Computed values

Within HSEsol, the F–vacancy complex (F(O)–V(Al)) in alpha-Al₂O₃ (most stable configuration of each charge state) (remark: the supercell may bias an open shell's anisotropy; not checked against measurements) is found to have a slope of defect formation energy vs. (001) biaxial tensile strain, charge state -1, Fermi level at VBM of -138 meV/%, a minimum ∂E_form/∂ε over orientations, uniaxial tension along [100] with lateral relaxation, charge state -1, Fermi level at Ev of -56 meV/% and a max ∂E_form/∂ε for [100] uniaxial stress, tension positive, maximum taken over orientations, charge state q = -1, εF = VBM of -45 meV/%.
Pd on Ga's site in beta-Ga2O3 (space group C2/m) (in its lowest form at each charge) was studied in DD-r²SCAN (remark: the supercell may bias an open shell's anisotropy; not checked against measurements), where its strain derivative of the formation energy in charge state 0 under tensile biaxial strain in the (001) plane equals -81 meV/% and its dE_f/dε (uniaxial stress ∥ [100], tensile ε > 0, q = 0) equals 6 meV/%.
N on the O site in periclase (MgO) (most stable configuration of each charge state) was studied in DD-r²SCAN (remark: the supercell may bias an open shell's anisotropy; not checked against measurements), where its strain derivative of the formation energy in charge state 0 under tensile biaxial strain in the (001) plane equals -49 meV/%, its rate of change of the formation energy with uniaxial-stress tensile strain along [110], q = 0, lowest value over orientations equals -45 meV/% and its dE_f/dε for uniaxial stress ∥ [110] (ε > 0 in tension, q = 0, max. over orientations) equals -1 meV/%.
Within r²SCAN, Os on the In site in bixbyite In₂O₃ (space group Ia3̄) (most stable configuration of each charge state) (remark: the supercell may bias an open shell's anisotropy; not checked against measurements) is found to have a minimum dE_f/dε over defect orientations for biaxial tensile strain in the (001) plane, q = +1, EF at the VBM of 32 meV/%, an upper bound over defect orientations of the formation energy change per unit tensile biaxial strain in the (001) plane, charge +1, Fermi level at VBM of 59 meV/%, a minimum ∂E_form/∂ε over orientations, uniaxial tension along [110] with lateral relaxation, charge state +1, Fermi level at Ev of 2 meV/% and a max ∂E_form/∂ε for [110] uniaxial stress, tension positive, maximum taken over orientations, charge state q = +1, εF = VBM of 24 meV/%.
The Zn–H complex (Zn(Ga)–Hᵢ) in InGaZnO₄ (space group P2/m) (cation-ordered phase, lowest-total-energy configuration at each defect charge) was studied in HSE (remark: the supercell may bias an open shell's anisotropy; not checked against measurements), where its slope of defect formation energy vs. (001) biaxial tensile strain, charge state +1, Fermi level at VBM equals 32 meV/% and its strain derivative of the defect formation energy under uniaxial tension along [100], charge state +1, Fermi level at the VBM equals 7 meV/%.
Pd on the Si site in α-quartz SiO₂ (most stable configuration of each charge state) was studied in HSEsol (remark: the supercell may bias an open shell's anisotropy; not checked against measurements), where its slope of defect formation energy vs. (001) biaxial tensile strain, charge state +1, Fermi level at VBM equals 70 meV/%, its minimum ∂E_form/∂ε over orientations, uniaxial tension along [100] with lateral relaxation, charge state +1, Fermi level at Ev equals 0 meV/% and its max ∂E_form/∂ε for [100] uniaxial stress, tension positive, maximum taken over orientations, charge state q = +1, εF = VBM equals 49 meV/%.
Within HSE, the Mg–N complex (Mg(Hf)–N(O)) in polar orthorhombic HfO₂ (space group Pca2₁) (most stable configuration of each charge state) (remark: the supercell may bias an open shell's anisotropy; not checked against measurements) is found to have a slope of defect formation energy vs. (001) biaxial tensile strain, charge state +2, Fermi level at VBM of -57 meV/% and a strain derivative of the defect formation energy under uniaxial tension along [100], charge state +2, Fermi level at the VBM of -16 meV/%.
Fe on the Zr site in monoclinic ZrO₂ (most stable configuration of each charge state) was studied in r²SCAN (remark: the spin is unsure; the supercell may bias an open shell's anisotropy; not checked against measurements), where its strain derivative of the formation energy in charge state 0 under tensile biaxial strain in the (001) plane equals 115 meV/% and its dE_f/dε (uniaxial stress ∥ [100], tensile ε > 0, q = 0) equals 17 meV/%.
Within DD-r²SCAN, Mn on Si's site in β-Si3N4 (space group P63/m) (in its lowest form at each charge) (remark: the supercell may bias an open shell's anisotropy; not checked against measurements) is found to have a slope of defect formation energy vs. (001) biaxial tensile strain, charge state -2, Fermi level at VBM of -270 meV/%, a minimum ∂E_form/∂ε over orientations, uniaxial tension along [100] with lateral relaxation, charge state -2, Fermi level at Ev of -119 meV/% and a max ∂E_form/∂ε for [100] uniaxial stress, tension positive, maximum taken over orientations, charge state q = -2, εF = VBM of -27 meV/%.
Within HSE, the Mg–N complex (Mg(Hf)–N(O)) in ordered Hf₀.₅Zr₀.₅O₂ (space group Pc) (atomically ordered alloy, global-minimum geometry for each charge state q) (remark: the supercell may bias an open shell's anisotropy; not checked against measurements) is found to have a slope of defect formation energy vs. (001) biaxial tensile strain, charge state +2, Fermi level at VBM of -58 meV/% and a strain derivative of the defect formation energy under uniaxial tension along [100], charge state +2, Fermi level at the VBM of -17 meV/%.